Computed values

* the transition state of the gas-phase protolysis Sn(CH3)3(OH) + H2O → Sn(CH3)2(OH)2 + CH4, singlet path: ωB97X-D3(BJ) Sn-C distance (breaking bond) 2.48 Å, Sn-C Mayer bond order (breaking bond) 0.56, H-O distance (breaking bond) 1.16 Å, H-O Mayer bond order (breaking bond) 0.53, Sn-O distance (forming bond) 2.20 Å, Sn-O Mayer bond order (forming bond) 0.48
* protonolysis reaction Sn(CH3)4(g) + HI(g) → Sn(CH3)3I(g) + CH4(g): ωB97X-D3(BJ) Sn-C distance (reacting bond in the first reactant) 2.14 Å, Sn-C Mayer bond order (reacting bond in the first reactant) 1.02, Hirshfeld charge on the Sn in the first reactant 0.52 e, H-I distance (reacting bond in the second reactant) 1.61 Å, H-I Mayer bond order (reacting bond in the second reactant) 0.99